DFT results

r²SCAN predicts that an O atom (bonded to 1 Ga and 2 Zn at 1.82 to 1.91 Å) (the higher in coupling of 2 such) in non-crystalline Ga-Zn oxide of metal composition Ga:Zn = 2:1 (no defects, quench #4) (remark: such values missed their lab check; a learned potential made the glass) has a nuclear quadrupole coupling constant C_Q of ¹⁷O of 5.85 MHz and an EFG asymmetry parameter η of 0.46.
transition-state theory on RPBE with r²SCAN+rVV10's prefactor gives a single Al adatom at a close-packed step on the Ir(100) surface (remark: the same calculation in r2SCAN+rVV10 missed its lab check on barriers) a per-path rate constant for hopping along the foot of the step at 25 °C of 3.7 s⁻¹, a per-path rate constant for hopping along the foot of the step at 100 °C of 1100 s⁻¹, a per-path rate constant for hopping along the foot of the step at 250 °C of 740000 s⁻¹ and a per-path rate constant for hopping along the foot of the step at 400 °C of 2.7e+07 s⁻¹.
B3LYP-D4/C-PCM predicts that the transition state in the aqueous cleavage of the Si-Cl bond of Si(SiH3)3-Cl (a cluster model of silicon after a halogen's etch) by water (6 further explicit waters, in pure water, direct path with no adduct; at this point: Si-O forms, Si-Cl breaks and H transfer) has a Si–Cl distance to the leaving group of 2.555 Å, a magnitude of the unstable-mode frequency of 223 1/cm, an interatomic distance r(Si-O) for the developing bond of 1.922 Å and a bond angle between the attacking and departing groups of 179 °.
RPBE//r²SCAN+rVV10 predicts that a neutral In atom on Ge's site in 2×2 adatom structure of clean Ge(111) (1.66 nm² surface cell) (remark: r2SCAN+rVV10 missed its lab check; may include the trapping of the dopant's carrier) has a ΔE_seg(6→adatom), negative = favourable of -1.01 eV, a segregation energy from the sixth atomic layer to the top atomic layer (a site that bears an adatom), negative if favourable of -0.46 eV, a ΔE_seg(6→1, 3-fold site), negative = favourable of 0.29 eV, a segregation energy from the sixth atomic layer to the second atomic layer, negative if favourable of 0.05 eV and a segregation energy from the sixth atomic layer to the third atomic layer, negative if favourable of -0.15 eV.
PBEsol ΔSCF on r²SCAN geometries gives a hafnium–silicon defect pair (HfAl–SiAl) in 2H-AlN (charge 0, atom: Si with 4 N at 1.82 to 2.10 Å, part of the defect) (remark: such values missed their lab check; the frozen core may make Si's shifts 10 to 20% too large) a Si 2p core-level binding energy shift relative to substitutional Si on the Al site in charge state +1 of -1.70 eV.
r²SCAN ΔSCF on r²SCAN+rVV10 geometries predicts that a C atom (in C6H18N3Sn; bonded to 3 H and N; one of 6 alike) of the adsorbed product of the step O-H* + Sn(NMe2)4 → O-Sn(NMe2)3* + HNMe2 on hydroxylated monoclinic HfO₂(1̄11) slab carrying 2.3 terminal OH groups, 2.3 bridging OH groups and 2.3 H₂O molecules per square nanometer of surface (adsorption density 0.76 nm⁻²) (remark: its lab check passed, but had no case like this; the product may have lower forms) has a C 1s binding energy (referenced to the vacuum level of the adsorbate-free surface, calibrated to one measured line) of 289.86 eV.
r²SCAN+rVV10 gives a freestanding (101)-oriented Hf₀.₅Zr₀.₅O₂ thin film 8 cation layers thick, cut from the ferroelectric orthorhombic Pca2_1 phase (polar c axis, alternating Hf and Zr planes, under -3% biaxial strain, clean surfaces) (remark: not checked against measurements; it may have no barrier to the lower form; only metastable) a CN_eff (cation layer 1 from the polarization's positive face) of 4.7, a CN_eff (cation layer 2 from the polarization's positive face) of 6.5, a CN_eff (cation layer 3 from the polarization's positive face) of 6.5, a CN_eff (cation layer 4 from the polarization's positive face) of 6.6, a CN_eff (cation layer 5 from the polarization's positive face) of 6.5 and a CN_eff (cation layer 6 from the polarization's positive face) of 6.2.
RPBE on r²SCAN geometries predicts that dissolved Rh in Ta2N (space group P-31m) (rich limits set by the pure elements or spontaneous vacancies, ignoring other compounds) (remark: not checked against measurements; a lower, disordered structure isn't counted; this route is in doubt) has an activation energy for interstitial diffusion at equilibrium under Ta-rich conditions, referenced to the most stable site of 4.71 eV and an activation energy for interstitial diffusion at equilibrium under N-rich conditions, referenced to the most stable site of 5.88 eV.
GGA-PBEsol predicts that Sr:Hf₀.₅Zr₀.₅O₂ in the antipolar Pbca phase, 3.12 cation% Sr, with compensating V_O on 1.56% of O sites (epitaxially strained to the (001) plane of the polar phase at +2% biaxial strain, in its own lowest-energy orientation, single Zr₁₆Hf₁₅SrO₆₃ SQS) (remark: not checked against measurements) has a shortest pseudocubic lattice parameter of 4.945 Å, a middle pseudocubic lattice parameter of 5.141 Å and a largest pseudocubic lattice parameter of 5.358 Å.
r²SCAN+rVV10 gives rearranged bare monoclinic ZrO₂(001) after adsorption of 0.9 HF/nm² (1.07 nm² surface cell) a q_H from Bader charge analysis, averaged over added H with 1 O in the first coordination shell of 0.60 e and a mean H-O bond length for added hydrogen bonded to 1 O of 0.961 Å.
GGA-PBEsol predicts that the band of the N-H stretch of NH bonded to C and two Mo (one mode per cell) at the reacting site after the step aniline → NHPh* + H* (aniline dissociates at a bond to H) on bare Mo(110) (1.1 nm² cell) (remark: such values missed their lab check in r2SCAN+rVV10; the product may have lower forms) has a vibrational frequency in the harmonic approximation of 3306 1/cm.
GGA-PBEsol gives the band of the Ga-Cl stretch of Cl bonded to Ga (one mode per cell) at the reacting site after the step MoO2Cl2 → MoO2Cl* + Cl* on bare GaN(101̄0) (cell area 1.0 nm²) (remark: not checked against measurements; the product may have lower forms; rough, from few k-points) a sum of the two in-plane components of the infrared intensity per cell of 23 km/mol.